With r2SCAN, we obtain for ThPbS3 in P21/m a theoretical electronic band gap of 1.45 eV.